Relaxed structures from a DFT study of Mg on Ga's site next to N on P's site in GaP (F-43m)

They can include metastable forms and reference structures, such as a clean host or a free molecule. Learned potentials proposed many of the starting structures, and made any amorphous part.

A periodic cell (Ga127MgNP127, charge -1), relaxed in HSE06:
256
Lattice="-10.93 10.93 10.93 10.93 -10.93 10.93 10.93 10.93 -10.93" pbc="T T T"
Ga 11.162 8.349 -8.349
Ga 8.21 10.966 -8.2
P 12.311 6.864 -6.864
P 9.635 9.568 -6.911
P 6.845 6.844 -6.844
P 6.821 12.296 -6.818
Ga 5.478 5.475 -5.475
Ga 10.937 5.494 -5.494
Ga 8.251 8.213 -5.522
Ga 5.461 10.935 -5.459
P 6.837 4.105 -4.105
P 12.295 4.114 -4.114
P 4.105 6.834 -4.105
P 9.572 6.842 -4.112
P 6.859 9.562 -4.128
P 4.094 12.301 -4.09
Ga 5.484 8.201 -2.752
Ga 5.465 2.738 -2.738
Ga 10.93 2.742 -2.742
Ga 16.407 2.723 -2.723
Ga 2.737 5.461 -2.736
Ga 8.204 5.473 -2.744
Ga 13.664 5.461 -2.73
Ga 10.935 8.203 -2.738
Ga 2.73 10.931 -2.729
Ga 8.198 10.933 -2.74
Ga 5.456 13.674 -2.726
Ga 2.717 16.451 -2.679
P 6.824 1.366 -1.366
P 12.296 1.372 -1.372
P 17.774 1.361 -1.361
P 4.112 4.109 -1.366
P 9.561 4.101 -1.37
P 15.032 4.096 -1.365
P 1.367 6.828 -1.367
P 6.84 6.836 -1.371
P 12.295 6.832 -1.367
P 4.107 9.562 -1.376
P 9.565 9.567 -1.369
P 1.363 12.299 -1.365
P 6.829 12.3 -1.369
P 4.088 15.042 -1.358
P 1.38 1.35 -1.35
P 1.362 17.841 -1.295
Ga 5.442 0.003 -0.003
Ga 10.93 0.004 -0.004
Ga 16.408 -0.003 0.003
Ga 2.73 2.72 -0.036
Ga 8.189 2.731 -0.003
Ga 13.666 2.732 0.002
Ga 0.003 5.451 0.003
Ga 5.47 5.468 -0.005
Ga 10.928 5.465 0
Ga 2.736 8.195 -0.006
Ga 8.201 8.2 -0.001
Ga 5.465 10.93 -0.002
Ga 2.727 13.669 0.005
Mg 0.251 -0.252 0.251
P 6.82 -1.366 1.366
P 12.298 -1.364 1.364
P 17.779 -1.364 1.364
P -1.35 1.349 1.381
P 4.019 1.295 1.362
P 9.561 1.365 1.363
P 15.032 1.367 1.367
P 1.363 4.081 1.364
P 6.801 4.071 1.368
P 12.296 4.099 1.366
P -1.367 6.828 1.367
P 4.097 6.829 1.364
P 9.554 6.823 1.368
P 1.363 9.562 1.364
P 6.831 9.564 1.366
P -1.365 12.299 1.363
P 4.098 12.297 1.365
P 1.366 15.04 1.366
P -1.295 17.841 1.362
N 1.476 -1.476 1.476
Ga 2.581 -0.232 2.581
Ga 5.466 -2.744 2.744
Ga 10.931 -2.731 2.731
Ga 16.406 -2.719 2.719
Ga 8.191 -0.005 2.727
Ga 13.665 0.006 2.736
Ga -0.036 2.72 2.73
Ga 5.408 2.679 2.717
Ga 10.928 2.729 2.73
Ga 16.398 2.736 2.737
Ga 8.178 5.446 2.729
Ga -2.736 5.461 2.737
Ga 2.719 5.453 2.719
Ga 13.661 5.468 2.736
Ga -0.006 8.195 2.736
Ga 5.462 8.194 2.731
Ga 10.924 8.194 2.735
Ga -2.729 10.931 2.73
Ga 2.731 10.929 2.731
Ga 8.198 10.929 2.736
Ga 0.005 13.669 2.727
Ga 5.468 13.66 2.734
Ga 2.744 16.394 2.744
Ga -2.68 16.451 2.717
P 1.362 1.295 4.019
P 6.838 -4.105 4.105
P 12.296 -4.098 4.098
P 4.066 -1.381 4.066
P 9.563 -1.365 4.098
P 15.031 -1.364 4.097
P 6.818 1.358 4.088
P 12.298 1.376 4.108
P -1.367 4.109 4.112
P 4.086 4.085 4.086
P 9.559 4.09 4.094
P 15.026 4.105 4.105
P -4.105 6.833 4.105
P 1.364 6.829 4.098
P 6.825 6.825 4.096
P 12.294 6.832 4.101
P -1.376 9.562 4.108
P 4.098 9.564 4.098
P 9.563 9.563 4.102
P -4.09 12.301 4.094
P 1.365 12.297 4.098
P 6.834 12.296 4.102
P -1.358 15.042 4.088
P 4.105 15.022 4.105
Ga -0.003 0.003 5.442
Ga 5.436 -0.007 5.436
Ga 2.717 2.679 5.408
Ga 5.472 -5.472 5.472
Ga 10.935 -5.469 5.47
Ga 2.744 -2.744 5.466
Ga 8.2 -2.734 5.468
Ga 13.665 -2.731 5.462
Ga 10.93 0.002 5.465
Ga -2.738 2.738 5.466
Ga 8.186 2.726 5.457
Ga 13.659 2.752 5.484
Ga -5.475 5.475 5.478
Ga -0.005 5.468 5.471
Ga 5.455 5.452 5.455
Ga 10.925 5.459 5.462
Ga -2.752 8.201 5.484
Ga 2.731 8.194 5.462
Ga 8.194 8.193 5.469
Ga -5.46 10.935 5.462
Ga -0.002 10.93 5.465
Ga 5.469 10.925 5.47
Ga -2.726 13.674 5.457
Ga 2.734 13.66 5.469
P 6.837 -6.837 6.837
P 12.294 -6.836 6.836
P 4.105 -4.105 6.838
P 9.564 -4.102 6.834
P 1.366 -1.366 6.82
P 6.816 -1.365 6.816
P 12.296 -1.366 6.831
P -1.366 1.366 6.824
P 4.088 1.358 6.818
P 9.56 1.369 6.829
P -4.105 4.105 6.837
P 1.368 4.071 6.802
P 6.825 4.093 6.825
P -6.844 6.844 6.845
P -1.371 6.836 6.84
P 4.096 6.825 6.825
P 9.563 6.818 6.821
P 1.366 9.564 6.831
P 6.836 9.566 6.837
P -6.818 12.296 6.821
P -1.369 12.3 6.829
P 4.102 12.296 6.834
P 12.298 4.128 6.859
P -4.128 9.562 6.859
Ga 10.956 -8.229 8.229
Ga 8.207 -5.477 8.207
Ga 5.468 -2.734 8.2
Ga 10.931 -2.736 8.198
Ga 2.727 -0.005 8.191
Ga 8.188 0 8.188
Ga -0.003 2.732 8.19
Ga 5.456 2.726 8.186
Ga 10.927 2.74 8.199
Ga 2.729 5.446 8.178
Ga -2.744 5.473 8.204
Ga 8.192 5.464 8.192
Ga -0.002 8.2 8.201
Ga 5.468 8.193 8.194
Ga 10.894 8.2 8.21
Ga -2.741 10.933 8.199
Ga 2.736 10.929 8.198
Ga 8.229 10.904 8.229
Ga -8.201 10.966 8.21
Ga -5.522 8.213 8.251
P 9.569 -6.844 9.569
P 6.834 -4.102 9.564
P 4.098 -1.365 9.563
P 9.558 -1.366 9.558
P 1.363 1.365 9.561
P 6.829 1.369 9.56
P -1.37 4.101 9.561
P 4.094 4.09 9.559
P 9.564 4.106 9.564
P -4.112 6.842 9.572
P 1.368 6.823 9.554
P 6.821 6.818 9.563
P 9.58 9.549 9.58
P -6.911 9.568 9.635
P -1.369 9.567 9.565
P 4.102 9.563 9.563
Ga 5.469 -5.47 10.935
Ga 2.731 -2.731 10.931
Ga 8.198 -2.736 10.932
Ga -0.004 0.004 10.93
Ga 5.465 0.002 10.93
Ga 10.926 0 10.926
Ga -2.742 2.742 10.93
Ga 2.73 2.729 10.929
Ga 8.198 2.74 10.927
Ga -5.494 5.494 10.937
Ga 0 5.465 10.928
Ga 5.461 5.459 10.925
Ga 10.927 5.488 10.927
Ga -2.739 8.203 10.935
Ga 2.735 8.194 10.924
Ga 8.209 8.2 10.894
Ga 8.229 -8.229 10.956
Ga -8.349 8.348 11.162
P 6.836 -6.837 12.294
P 4.098 -4.098 12.296
P 1.363 -1.363 12.298
P 6.831 -1.366 12.296
P -1.372 1.372 12.296
P 4.107 1.376 12.298
P -4.114 4.114 12.295
P 1.366 4.099 12.296
P 6.859 4.128 12.298
P -1.367 6.832 12.295
P 4.101 6.833 12.294
P -6.864 6.863 12.311
Ga 5.462 -2.731 13.666
Ga 2.736 0.006 13.665
Ga 0.001 2.732 13.666
Ga 5.484 2.752 13.659
Ga -2.73 5.462 13.664
Ga 2.735 5.468 13.661
P 4.097 -1.364 15.031
P 1.367 1.367 15.032
P -1.366 4.096 15.032
P 4.105 4.105 15.026
Ga 2.719 -2.719 16.407
Ga 0.003 -0.003 16.409
Ga -2.723 2.723 16.407
Ga 2.737 2.736 16.399
P 1.363 -1.364 17.779
P -1.361 1.361 17.774

A periodic cell (Ga127MgNP127, charge -1), relaxed in DD-r2SCAN (10.7% exact exchange):
256
Lattice="-10.888 10.888 10.888 10.888 -10.888 10.888 10.888 10.888 -10.888" pbc="T T T"
Ga 11.117 8.313 -8.313
Ga 8.177 10.923 -8.167
P 9.597 9.531 -6.882
P 6.819 6.817 -6.816
P 12.264 6.835 -6.835
P 6.794 12.248 -6.79
Ga 5.457 5.453 -5.453
Ga 10.895 5.471 -5.471
Ga 8.219 8.18 -5.499
Ga 5.44 10.892 -5.437
P 6.811 4.088 -4.088
P 12.248 4.097 -4.097
P 4.089 6.806 -4.088
P 9.535 6.814 -4.095
P 6.833 9.525 -4.111
P 4.078 12.253 -4.073
Ga 5.445 2.727 -2.726
Ga 10.888 2.73 -2.73
Ga 16.344 2.711 -2.711
Ga 2.727 5.44 -2.725
Ga 13.612 5.44 -2.718
Ga 8.173 5.451 -2.732
Ga 5.463 8.168 -2.74
Ga 10.893 8.17 -2.727
Ga 2.72 10.888 -2.718
Ga 8.167 10.89 -2.729
Ga 5.436 13.62 -2.715
Ga 2.708 16.387 -2.669
P 6.798 1.359 -1.359
P 12.249 1.366 -1.366
P 17.706 1.355 -1.355
P 4.097 4.093 -1.36
P 9.524 4.085 -1.363
P 14.974 4.079 -1.359
P 1.362 6.8 -1.36
P 6.814 6.809 -1.364
P 12.248 6.805 -1.36
P 4.092 9.524 -1.369
P 9.528 9.529 -1.362
P 1.358 12.251 -1.359
P 6.803 12.251 -1.363
P 4.073 14.983 -1.352
P 1.378 1.346 -1.346
P 1.357 17.77 -1.29
Ga 5.423 0.002 -0.002
Ga 10.889 0.003 -0.002
Ga 16.345 -0.004 0.004
Ga 2.72 2.71 -0.035
Ga 8.158 2.72 -0.002
Ga 13.614 2.72 0.003
Ga 0.003 5.43 0.004
Ga 5.45 5.447 -0.004
Ga 10.886 5.443 0.001
Ga 2.725 8.162 -0.005
Ga 8.17 8.168 0
Ga 5.444 10.887 -0.001
Ga 2.717 13.615 0.006
Mg 0.251 -0.252 0.252
P 6.795 -1.362 1.362
P 12.251 -1.359 1.359
P 17.71 -1.359 1.359
P -1.347 1.346 1.379
P 4.005 1.29 1.358
P 9.525 1.359 1.359
P 14.975 1.361 1.363
P 1.359 4.065 1.359
P 6.776 4.055 1.363
P 12.249 4.082 1.362
P -1.361 6.8 1.363
P 4.082 6.802 1.36
P 9.518 6.795 1.364
P 1.359 9.524 1.359
P 6.805 9.526 1.362
P 4.083 12.248 1.361
P -1.36 12.251 1.359
P 1.361 14.98 1.362
P -1.291 17.77 1.358
N 1.471 -1.472 1.472
Ga 2.574 -0.23 2.575
Ga 5.446 -2.735 2.735
Ga 10.89 -2.721 2.721
Ga 16.343 -2.71 2.71
Ga 8.16 -0.006 2.718
Ga 13.613 0.005 2.726
Ga -0.036 2.71 2.721
Ga 5.389 2.669 2.708
Ga 10.887 2.718 2.721
Ga 16.336 2.725 2.728
Ga -2.725 5.44 2.728
Ga 2.709 5.432 2.71
Ga 8.147 5.425 2.72
Ga 13.609 5.446 2.726
Ga -0.006 8.162 2.726
Ga 5.441 8.162 2.721
Ga 10.882 8.162 2.726
Ga -2.718 10.888 2.721
Ga 2.721 10.886 2.721
Ga 8.167 10.886 2.726
Ga 0.005 13.615 2.718
Ga 5.448 13.607 2.725
Ga 2.734 16.329 2.735
Ga -2.67 16.387 2.708
P 1.357 1.29 4.006
P 6.813 -4.09 4.09
P 12.249 -4.083 4.084
P 4.052 -1.377 4.053
P 9.527 -1.361 4.084
P 14.974 -1.36 4.083
P 6.793 1.352 4.074
P 12.251 1.37 4.093
P -1.361 4.093 4.098
P 4.071 4.068 4.072
P 9.523 4.074 4.079
P 14.969 4.088 4.09
P -4.089 6.806 4.09
P 1.359 6.802 4.083
P 6.799 6.798 4.082
P 12.247 6.805 4.087
P -1.37 9.524 4.093
P 4.083 9.526 4.084
P 9.527 9.525 4.088
P 1.36 12.248 4.083
P 6.808 12.247 4.087
P -4.074 12.253 4.079
P -1.353 14.983 4.074
P 4.089 14.963 4.09
Ga 10.893 -5.449 5.449
Ga 2.734 -2.735 5.447
Ga 8.169 -2.725 5.449
Ga 13.613 -2.721 5.442
Ga -0.003 0.002 5.424
Ga 5.416 -0.008 5.417
Ga 10.888 0.001 5.445
Ga -2.727 2.727 5.446
Ga 2.707 2.669 5.389
Ga 8.155 2.715 5.437
Ga 5.434 5.43 5.435
Ga 10.883 5.437 5.441
Ga 2.721 8.162 5.442
Ga 8.163 8.16 5.449
Ga -5.438 10.892 5.441
Ga -0.002 10.887 5.445
Ga 5.448 10.882 5.449
Ga -2.715 13.62 5.437
Ga 2.724 13.607 5.449
Ga 5.451 -5.452 5.452
Ga 13.607 2.74 5.464
Ga -0.005 5.447 5.451
Ga -5.454 5.453 5.458
Ga -2.741 8.168 5.464
P 6.811 -6.812 6.812
P 12.247 -6.811 6.811
P 4.089 -4.09 6.813
P 9.528 -4.087 6.809
P 1.361 -1.362 6.796
P 6.79 -1.36 6.791
P 12.249 -1.362 6.806
P -1.36 1.36 6.799
P 4.073 1.352 6.793
P 9.524 1.363 6.804
P -4.089 4.088 6.812
P 1.363 4.055 6.777
P 6.799 4.076 6.8
P 12.251 4.111 6.834
P -6.817 6.817 6.82
P -1.365 6.809 6.815
P 4.081 6.798 6.8
P 9.527 6.79 6.795
P -4.112 9.525 6.834
P 1.361 9.526 6.806
P 6.81 9.528 6.811
P -6.791 12.248 6.795
P 4.086 12.247 6.809
P -1.364 12.251 6.804
Ga 2.719 5.425 8.148
Ga 10.914 -8.197 8.197
Ga 8.176 -5.457 8.177
Ga 5.448 -2.725 8.17
Ga 10.89 -2.726 8.168
Ga 2.717 -0.006 8.161
Ga 8.157 -0.001 8.158
Ga -0.003 2.72 8.159
Ga 5.436 2.715 8.156
Ga 10.885 2.729 8.168
Ga 8.161 5.442 8.162
Ga -2.733 5.451 8.173
Ga -5.499 8.18 8.219
Ga -0.001 8.168 8.17
Ga 5.448 8.16 8.163
Ga 10.852 8.167 8.178
Ga -8.168 10.923 8.178
Ga -2.729 10.89 8.168
Ga 2.726 10.886 8.168
Ga 8.196 10.862 8.197
P 9.532 -6.819 9.533
P 6.808 -4.087 9.529
P 4.083 -1.361 9.528
P 9.522 -1.362 9.522
P 1.358 1.359 9.526
P 6.803 1.363 9.525
P -1.364 4.085 9.525
P 4.078 4.074 9.524
P 9.528 4.089 9.529
P -4.095 6.814 9.536
P 1.363 6.796 9.519
P 6.794 6.79 9.528
P -1.363 9.529 9.529
P 4.087 9.525 9.528
P 9.541 9.509 9.542
P -6.883 9.531 9.598
Ga 8.196 -8.197 10.914
Ga 5.448 -5.449 10.894
Ga 2.721 -2.721 10.891
Ga 8.167 -2.726 10.891
Ga -0.003 0.003 10.889
Ga 5.444 0.001 10.889
Ga 10.885 -0.001 10.886
Ga -2.731 2.73 10.889
Ga 2.72 2.718 10.888
Ga 8.167 2.729 10.886
Ga 0 5.443 10.887
Ga 5.44 5.437 10.884
Ga -5.472 5.471 10.896
Ga 10.885 5.465 10.886
Ga -2.727 8.17 10.894
Ga 2.725 8.162 10.883
Ga 8.177 8.167 10.853
Ga -8.314 8.313 11.118
P 6.81 -6.811 12.248
P 4.083 -4.083 12.25
P -4.098 4.097 12.249
P 1.361 4.082 12.25
P -1.361 6.805 12.249
P 4.086 6.805 12.248
P 1.359 -1.359 12.252
P 6.805 -1.362 12.25
P -1.366 1.366 12.25
P 4.092 1.37 12.252
P 6.833 4.111 12.251
P -6.836 6.835 12.265
Ga 5.441 -2.721 13.614
Ga 2.725 0.005 13.614
Ga 0.002 2.72 13.614
Ga 5.463 2.74 13.608
Ga -2.719 5.44 13.613
Ga 2.725 5.446 13.609
P 4.082 -1.36 14.975
P 1.362 1.361 14.976
P -1.36 4.079 14.975
P 4.089 4.088 14.97
Ga 2.709 -2.71 16.344
Ga 0.003 -0.004 16.346
Ga -2.712 2.711 16.345
Ga 2.727 2.725 16.337
P 1.359 -1.359 17.711
P -1.356 1.355 17.707

A periodic cell (Ga127MgNP127, charge -1), relaxed in r2SCAN:
256
Lattice="-10.9039 10.9039 10.9039 10.9039 -10.9039 10.9039 10.9039 10.9039 -10.9039" pbc="T T T"
Ga 11.132 8.324 -8.324
Ga 8.188 10.939 -8.179
P 9.611 9.545 -6.892
P 6.828 6.827 -6.826
P 12.282 6.845 -6.844
P 6.803 12.266 -6.8
Ga 5.464 5.461 -5.461
Ga 10.91 5.479 -5.479
Ga 8.23 8.192 -5.506
Ga 5.448 10.908 -5.445
P 6.821 4.094 -4.093
P 12.265 4.103 -4.102
P 4.095 6.816 -4.094
P 9.548 6.824 -4.1
P 6.842 9.539 -4.117
P 4.083 12.27 -4.079
Ga 5.452 2.731 -2.73
Ga 10.903 2.734 -2.733
Ga 16.367 2.715 -2.715
Ga 2.73 5.448 -2.728
Ga 13.631 5.447 -2.722
Ga 8.184 5.459 -2.735
Ga 5.47 8.18 -2.743
Ga 10.909 8.182 -2.73
Ga 2.723 10.904 -2.721
Ga 8.179 10.906 -2.732
Ga 5.443 13.64 -2.718
Ga 2.711 16.41 -2.673
P 6.807 1.362 -1.361
P 12.267 1.368 -1.367
P 17.731 1.357 -1.357
P 4.102 4.099 -1.362
P 9.538 4.091 -1.365
P 14.996 4.085 -1.361
P 1.364 6.81 -1.362
P 6.823 6.819 -1.366
P 12.266 6.815 -1.362
P 4.097 9.538 -1.371
P 9.542 9.543 -1.364
P 1.36 12.269 -1.361
P 6.812 12.269 -1.365
P 4.079 15.005 -1.354
P 1.379 1.348 -1.347
P 1.358 17.796 -1.292
Ga 5.43 0.002 -0.002
Ga 10.904 0.003 -0.002
Ga 16.369 -0.004 0.004
Ga 2.724 2.715 -0.035
Ga 8.17 2.724 -0.002
Ga 13.633 2.724 0.003
Ga 0.003 5.438 0.004
Ga 5.457 5.455 -0.004
Ga 10.901 5.451 0.001
Ga 2.729 8.174 -0.005
Ga 8.181 8.18 0
Ga 5.452 10.903 -0.001
Ga 2.72 13.635 0.007
Mg 0.25 -0.251 0.252
P 6.804 -1.364 1.364
P 12.269 -1.361 1.361
P 17.736 -1.361 1.362
P -1.349 1.348 1.38
P 4.011 1.292 1.359
P 9.538 1.361 1.361
P 14.996 1.363 1.365
P 1.36 4.071 1.362
P 6.785 4.061 1.365
P 12.266 4.088 1.364
P -1.364 6.81 1.365
P 4.087 6.812 1.362
P 9.531 6.805 1.366
P 1.36 9.538 1.362
P 6.814 9.54 1.364
P -1.362 12.269 1.361
P 4.088 12.266 1.363
P 1.363 15.003 1.365
P -1.294 17.796 1.359
N 1.472 -1.473 1.473
Ga 2.579 -0.229 2.58
Ga 5.454 -2.739 2.739
Ga 10.905 -2.725 2.726
Ga 16.367 -2.714 2.714
Ga 8.172 -0.006 2.722
Ga 13.632 0.005 2.73
Ga -0.037 2.715 2.725
Ga 5.396 2.673 2.713
Ga 10.902 2.722 2.725
Ga 16.359 2.729 2.732
Ga -2.73 5.448 2.732
Ga 2.713 5.44 2.714
Ga 8.159 5.433 2.724
Ga 13.628 5.454 2.73
Ga -0.007 8.174 2.73
Ga 5.448 8.174 2.725
Ga 10.897 8.174 2.73
Ga -2.723 10.904 2.725
Ga 2.724 10.902 2.726
Ga 8.178 10.901 2.731
Ga 0.005 13.635 2.722
Ga 5.455 13.626 2.729
Ga -2.674 16.41 2.713
Ga 2.738 16.353 2.739
P 1.358 1.292 4.012
P 6.822 -4.096 4.097
P 12.266 -4.089 4.09
P 4.058 -1.379 4.06
P 9.54 -1.363 4.09
P 14.995 -1.362 4.089
P 6.802 1.354 4.08
P 12.269 1.372 4.099
P -1.364 4.099 4.104
P 4.076 4.074 4.078
P 9.536 4.079 4.085
P 14.99 4.094 4.097
P -4.095 6.816 4.097
P 1.361 6.812 4.089
P 6.809 6.808 4.088
P 12.265 6.815 4.093
P -1.373 9.538 4.099
P 4.088 9.54 4.09
P 9.54 9.539 4.094
P -4.081 12.27 4.085
P 1.362 12.266 4.09
P 6.817 12.265 4.094
P -1.355 15.005 4.08
P 4.095 14.985 4.097
Ga 13.633 -2.725 5.45
Ga -0.003 0.002 5.432
Ga 5.424 -0.008 5.425
Ga 2.711 2.673 5.398
Ga 8.167 2.719 5.445
Ga 5.442 5.438 5.443
Ga 10.898 5.445 5.449
Ga 2.724 8.174 5.45
Ga -5.446 10.908 5.449
Ga -2.72 13.64 5.445
Ga 5.459 -5.46 5.46
Ga 10.908 -5.457 5.457
Ga 2.738 -2.739 5.456
Ga 8.18 -2.729 5.457
Ga 10.904 0.001 5.453
Ga -2.732 2.731 5.454
Ga 13.626 2.744 5.472
Ga -5.462 5.461 5.466
Ga -0.006 5.455 5.459
Ga -2.745 8.18 5.472
Ga 8.174 8.172 5.457
Ga -0.003 10.903 5.453
Ga 5.456 10.898 5.457
Ga 2.727 13.626 5.457
P 6.82 -6.822 6.822
P 12.265 -6.82 6.821
P 4.095 -4.096 6.824
P 9.541 -4.093 6.819
P 1.363 -1.364 6.806
P 6.8 -1.363 6.802
P 12.267 -1.364 6.816
P -1.363 1.361 6.809
P 4.079 1.354 6.804
P 9.537 1.365 6.814
P -4.095 4.094 6.822
P 1.364 4.061 6.787
P 6.809 4.082 6.81
P 12.268 4.117 6.844
P -6.828 6.827 6.83
P -1.368 6.819 6.825
P 4.086 6.808 6.81
P 9.54 6.8 6.805
P -4.119 9.539 6.844
P 1.362 9.54 6.816
P 6.819 9.542 6.821
P -6.801 12.266 6.805
P -1.366 12.269 6.814
P 4.092 12.265 6.819
Ga 10.929 -8.209 8.209
Ga 8.187 -5.465 8.189
Ga 5.455 -2.729 8.182
Ga 10.905 -2.73 8.18
Ga 2.72 -0.006 8.174
Ga 8.169 -0.001 8.17
Ga -0.003 2.724 8.172
Ga 5.443 2.719 8.168
Ga 10.901 2.733 8.18
Ga 2.723 5.432 8.16
Ga -2.737 5.459 8.186
Ga 8.172 5.45 8.174
Ga -5.508 8.192 8.231
Ga -0.002 8.18 8.183
Ga 5.455 8.172 8.175
Ga 10.867 8.179 8.19
Ga -8.18 10.94 8.19
Ga -2.734 10.906 8.18
Ga 2.729 10.902 8.18
Ga 8.208 10.877 8.209
P 9.545 -6.829 9.547
P 6.818 -4.093 9.543
P 4.088 -1.363 9.542
P 9.535 -1.364 9.537
P 1.36 1.361 9.54
P 6.812 1.365 9.539
P -1.366 4.091 9.539
P 4.083 4.079 9.538
P 9.541 4.095 9.543
P 1.365 6.805 9.533
P 6.803 6.8 9.542
P -1.366 9.543 9.543
P 4.092 9.539 9.542
P -4.102 6.824 9.55
P -6.893 9.545 9.612
P 9.555 9.524 9.557
Ga 8.208 -8.209 10.931
Ga 5.456 -5.457 10.91
Ga 2.724 -2.725 10.907
Ga 8.178 -2.73 10.907
Ga -0.004 0.003 10.906
Ga 5.452 0.001 10.905
Ga 10.9 -0.001 10.902
Ga -2.735 2.734 10.905
Ga 2.723 2.722 10.904
Ga 8.179 2.733 10.902
Ga 5.448 5.445 10.9
Ga -5.48 5.479 10.912
Ga 0 5.451 10.903
Ga 10.9 5.473 10.902
Ga -2.732 8.182 10.911
Ga 2.728 8.174 10.899
Ga 8.188 8.179 10.869
Ga -8.325 8.324 11.133
P 6.819 -6.82 12.266
P 4.088 -4.089 12.268
P 1.36 -1.361 12.271
P 6.814 -1.364 12.268
P -1.369 1.368 12.268
P 4.097 1.372 12.27
P -4.104 4.103 12.267
P 1.363 4.088 12.268
P 6.842 4.117 12.269
P -6.846 6.845 12.284
P -1.364 6.815 12.267
P 4.091 6.815 12.266
Ga 5.448 -2.725 13.634
Ga 2.729 0.005 13.634
Ga 0.001 2.724 13.635
Ga 5.47 2.744 13.628
Ga -2.724 5.447 13.633
Ga 2.729 5.454 13.629
P 4.087 -1.362 14.997
P 1.364 1.363 14.998
P -1.362 4.085 14.998
P 4.095 4.094 14.992
Ga 2.712 -2.714 16.369
Ga 0.003 -0.004 16.371
Ga -2.717 2.715 16.369
Ga 2.73 2.729 16.361
P 1.36 -1.361 17.738
P -1.358 1.357 17.733
